1. α-cristobalite SiO2(101) with 4.9 single silanols per nm², etch step (*CH2)(*O)2SiF + HF(g) + H2O(g) → (*O)2SiF2 + *CH3 + H2O(g) (HF breaking the Si-C back bond, with H2O as the proton's relay; CH2 in place of one of the site's O neighbours), 1.63 nm² cell: transition-state theory on r²SCAN+rVV10 (remark: this method missed its lab check on barriers) log10 k (k in s⁻¹) at 25 °C, starting from the adsorbed state -22.8, log10 k (k in s⁻¹) at 250 °C, starting from the adsorbed state -8.1, log10 k (k in s⁻¹) at 600 °C, starting from the adsorbed state -0.2
2. otherwise H-covered Si(001) with a (2×1) reconstruction, reaction C2H4(g) → C2H4* (addition to dangling bonds; one C atom bonds to each site) at the two atoms of one dimer (bare Ge and bare Ge), 2.36 nm² supercell: transition-state theory on ωB97M-V//r²SCAN+rVV10 (remark: r2SCAN+rVV10 missed its lab check on barriers) log10 k (s⁻¹) for barrier crossing from the adsorbed state, 800 °C 9.7, log10 k (s⁻¹) for barrier crossing from the adsorbed state, 1000 °C 10.1
3. H-covered Si(111), reaction SiHCl3(g) + H* → SiHCl2* + HCl(g) (exchange with a surface group; the two bonds swap partners) at a surface Si atom, 1.15 nm² cell: transition-state theory on HSE06-D3(BJ)//r²SCAN+rVV10 with a CCSD(T) cluster correction (remark: not checked against measurements) log10 k for the surface reaction of the adsorbed reactant (k in s⁻¹, 800 °C) 0.9